At the transition-state theory on r2SCAN+rVV10 level, the reaction Mo(C6H6)(C6H6·H)* + H2 → Mo(C6H6·H)(H2)* + C6H6 (with the co-reactant's H-H bond parted) on methylated amorphous SiO2 (a model of SiOCH), with 2.8 Si-CH3 and 1.4 OH per nm², carrying the product of O-H* + Mo(C6H6)2 → O-Mo(C6H6)(C6H6·H)* (surface cell area 1.45 nm², p = 10 Pa) (remark: not checked against measurements; a lower path may exist; one patch of a glass that a learned potential made; the slab may have a lower form) shows an Arrhenius activation energy of the surface reaction starting from the adsorbed state at 250 °C of 0.78 eV, a log10(A / s⁻¹) for the reaction from the adsorbed state at 250 °C of 11.2, a log10 of the first-order rate constant for reaction of the adsorbed species, in s⁻¹, at 250 °C of 3.7 and a log10 of the reactive sticking probability at 250 °C of -9.2.

At the optB88-vdW//r2SCAN+rVV10 level, the reaction C4H10O3P* + H2 → BuPO3H2 + H* at a full inhibitor layer of butylphosphonic acid (bound by BuPO3H2 + OH* → PC4H10O3* + H2O; 1.4 per nm²) on amorphous WO₃ with an OH density of 4.1 nm⁻², as a model of native W oxide (supercell area of 1.46 nm²) (remark: r2SCAN+rVV10 missed its lab check on layers' densities and losses; a lower path may exist; one patch of a glass that a learned potential made) shows an activation barrier from the adsorbed state of 2.27 eV and a transition-state energy relative to the separated reactants of 2.14 eV.

At the optB88-vdW//r2SCAN+rVV10 level, the reaction [C4H3S]* + Ru(tmm)(CO)3 → [C4H3S]Ru(tmm)(CO)2* + CO (Ru(tmm)(CO)3 = tricarbonyl(trimethylenemethane)ruthenium) at a full inhibitor layer of thiophene (bound by thiophene → C4H3S* + ½ H2; 4.7 per nm²), less one molecule per cell, on bare Cu(111) (1.48 nm² cell) (remark: not checked against measurements) shows a reaction energy to the adsorbed products, relative to the separated reactants of 0.57 eV.

At the rev-vdW-DF2//r2SCAN+rVV10 level, the reaction C6H6N* + H2O → aniline + OH* at a full inhibitor layer of aniline (bound by aniline → C6H6N* + H*; 4.5 per nm²) on bare C54-TiSi2(001) (1.57 nm² cell) (remark: r2SCAN+rVV10 missed its lab check on layers' densities and losses; a higher saddle may lie on the way; a lower path may exist; the saddle may be that of another motion; the slab has a lower form) shows an activation barrier from the adsorbed state of 0.83 eV and a transition-state energy relative to the separated reactants of 0.09 eV.

At the rev-vdW-DF2//r2SCAN+rVV10 level, an inhibitor layer of trimethoxy(propyl)silane (bound by Si(nPr)(OMe)3 → SiC6H15O3* + ½ H2) on bare cubic TaN(100), distorted (1.54 nm² cell) (remark: r2SCAN+rVV10 missed its lab check on layers' densities and losses; its electronic state is in doubt) shows a saturation packing density, limited by available sites or by a loss of over 1.8 eV in energy gain relative to the first molecule of 1.3 molecules per nm².

According to transition-state theory on r2SCAN+rVV10, the reaction [C3H4F3S]* + Hf(NMe2)4 → NMe2* + [C3H4F3S]Hf(NMe2)3 (Hf(NMe2)4 = tetrakis(dimethylamido)hafnium) at a full inhibitor layer of CF3C2H4SH (bound by CF3C2H4SH → C3H4SF3* + ½ H2; 6.1 per nm²) on clean W(110) surface (surface cell area 1.48 nm², p = 10 Pa) (remark: not checked against measurements; an inhibitor lifts off the surface, over an unknown barrier; from a constrained structure, not a true saddle; with estimated vibrations) has a log10(A / s⁻¹) for the reaction from the adsorbed state at 250 °C of 8.5 and a log10 of the first-order rate constant for reaction of the adsorbed species, in s⁻¹, at 250 °C of -85.5.

At the r2SCAN+rVV10 level, the reaction Co(CO)2* + H2 → CoH(CO)2* + H* (with that H on an atom that held the fragment) on TiN(111), with a full layer of O in the places of the next N, and H on one O in three, carrying the product of O-H* + CoCp(CO)2 → O-Co(CO)2* + CpH (supercell area of 0.93 nm²) (remark: not checked against measurements; includes a rearrangement of the surface; the precursor's own reaction is doubtful) shows an activation barrier from the adsorbed state of 0.51 eV.

According to transition-state theory on HSE06-D3(BJ)//r2SCAN+rVV10, tetrakis(dimethylamido)zirconium adsorbed on a full inhibitor layer of aniline (bound by aniline + OH* → C6H6N* + H2O; 2.3 per nm²), less one molecule per cell, on hydroxylated m-ZrO₂(1̄11) with 4.5 bridging OH/nm² (surface cell area 1.33 nm², p = 10 Pa) (remark: not checked against measurements; with estimated vibrations) has a log10 of the equilibrium fractional coverage of the molecular (non-dissociated) precursor state at 250 °C, ignoring its reactions of -0.2.